{"formula": "Ti3Mo2Si3C8", "sg": "P3m1", "xc": "r2SCAN meta-GGA", "density of states within about 0.4 eV of the Fermi energy [states/eV per atom]": 0.322}
{"formula": "Ca2Zn4Ga3Si", "sg": "P-4m2", "xc": "BEEF-vdW", "remark": "doubtful", "density of states within about 0.4 eV of the Fermi energy [states/eV per atom]": 0.308}
{"formula": "FeCo3Ga2", "sg": "P4/mmm, #123", "case": "(110) face, 4.0-Å-thick slab", "xc": "HSE12s", "remark": "doubtful: it includes the strain energy of another functional's geometry", "surface formation energy [J/m²]": 1.04}
{"formula": "RuP3", "sg": "P-1", "case": "(001) surface, 10.9 Å film", "xc": "r²SCAN+D3(BJ)", "surface formation energy [J/m²]": 2.23}
{"formula": "La2O", "sg": "P4/mmm, #123", "case": "(110) face, 12.8-Å-thick slab", "xc": "MACE-MPA-0 (machine-learned potential)", "surface formation energy [J/m²]": 0.76}
{"formula": "ordered BaTa0.5Nb0.5O3", "sg": "Fm-3m, #225", "xc": "DFT (PBEsol)", "Poisson's ratio from the Hill-averaged bulk and shear moduli": 0.273, "aggregate compressional wave velocity V_P [km s⁻¹]": 6.391, "speed of sound (shear waves, polycrystal) [km s⁻¹]": 3.569, "Debye temperature from elastic constants [K]": 494.5}
{"formula": "Co5Ni4Cu2Ag", "sg": "Cm, #8", "xc": "MACE-MPA-0 (machine-learned potential)", "Debye temperature from elastic constants [K]": 394.6}
{"formula": "Hf3RuZn2", "case": "(110) film, about 9 Å thick, with Co for the outermost Ru", "xc": "r2SCAN meta-GGA", "density of states within about 0.2 eV of the Fermi energy [states/eV per atom]": 0.671}
{"formula": "NbReS4", "sg": "P-1, #2", "case": "substitutional vanadium on the Nb site, on 1 of 6 sublattice sites", "xc": "r²SCAN+rVV10+SOC", "remark": "doubtful: the cells may differ in a second way, such as a distortion that only some of them made, so their differences needn't come from the stated change", "density of states within about 0.4 eV of the Fermi energy [states/eV per atom]": 0.294}
{"formula": "IrPdCuGa", "sg": "F-43m", "xc": "r2SCAN meta-GGA", "density of states within about 0.2 eV of the Fermi energy [states/eV per atom]": 0.338, "average v_F [10⁵ m/s]": 5.890}
{"formula": "ordered W0.75Mo0.25", "sg": "I4/mmm, #139", "case": "neutral Mo vacancy defect (Vac_Mo), cell size N_atoms = 32", "xc": "r2SCAN meta-GGA", "density of states within about 0.4 eV of the Fermi energy [states/eV per atom]": 0.497}
{"formula": "LaYMg6", "sg": "P4/mmm, #123", "xc": "SevenNet-0 (machine-learned potential)", "bulk modulus K [GPa]": 38}
{"formula": "In2AlN2P", "sg": "Imm2", "case": "(010) surface, 10.0 Å film", "xc": "DFT (PBEsol)", "density of states within about 0.2 eV of the Fermi energy [states/eV per atom]": 0.111}
{"formula": "ordered In0.75Ga0.25Te0.25Se0.75", "sg": "Pm, #6", "xc": "rev-vdW-DF2", "volume per atom [Å^3/atom]": 30.3}
{"formula": "La2Ir4GaSi3", "sg": "P-4m2", "case": "neutral Ir vacancy (site 2 of 3), 30-atom cell, from the pure elements", "xc": "r2SCAN meta-GGA", "defect formation energy [eV]": 2.53}
{"formula": "Cs4RuO4", "sg": "I4/m, #87", "case": "(100) face, 4.3-Å-thick slab", "xc": "HSE06 hybrid DFT", "remark": "not the ground state", "surface formation energy [J/m²]": 0.28}
{"formula": "CoSb2O6", "sg": "P-31m, #162", "case": "(11-20) face, 10.4-Å-thick slab", "xc": "HSE06 hybrid DFT", "remark": "not the ground state", "electron affinity (EA) [eV]": 5.77}
{"formula": "Ti3Cu2Al4", "sg": "C2/m, #12", "xc": "DFT (PBEsol)", "bulk modulus K [GPa]": 128}
{"formula": "K2GeSe3", "sg": "P-1, #2", "case": "substitutional Ag on the K site (Ag_K) (site 1 of 2), on 1 of 12 sublattice sites", "xc": "DSH", "theoretical maximum bandgap in the neighbourhood of the Fermi energy [eV]": 3.652, "theoretical gap between the highest occupied and lowest unoccupied levels [eV]": 3.652}
{"formula": "PtTa2S2Se4", "case": "substitutional P on the Se site (P_Se) (3-fold site) in a sheet, doped with 8.33% phosphorus", "xc": "SOGGA", "remark": "doubtful", "work function Φ [eV]": 5.24}
{"formula": "Na3Ba3PBi2", "sg": "P31m, #157", "case": "neutral native P interstitial (P_i), vs. pure elements, 27 atoms/cell", "xc": "PET-OMat-S (machine-learned potential)", "defect formation energy [eV]": -0.02}
{"formula": "Au4Al3", "sg": "I4/mmm, #139", "case": "(110) face, 12.2-Å-thick slab", "xc": "HSE06 hybrid DFT", "work function Φ [eV]": 4.70}
{"formula": "Sn3Ge7Si2", "sg": "P3m1, #156", "case": "substitutional Bi on the Sn site (Bi_Sn) (next to 1 Ge and 3 Sn), on 1 of 9 sublattice sites", "xc": "HSE06 hybrid DFT", "density of states within about 0.4 eV of the Fermi energy [states/eV per atom]": 0.178}
{"formula": "ordered WSe0.5Te1.5", "case": "neutral W vacancy defect (Vac_W) (next to 2 Se, 4 Te and 2 W) in a sheet, vs. pure elements, 36 atoms/cell", "xc": "DFT-LDA", "remark": "doubtful: it includes the strain energy of another functional's geometry", "defect formation energy [eV]": 2.14}